DFT results

rearranged form of amorphous HfO2 with F, recoil ejection of O from the surface, kick along the outward normal to the O atom, which has 2 O-Hf bonds to the surface and lies 2.49 Å below the highest atom, 1.19 nm² cell at 0 K by PBEsol on r²SCAN geometries (remark: not checked against measurements; a learned potential made the glass) -> vertical dissociation energy for removing a neutral oxygen atom at fixed geometry 10.48 eV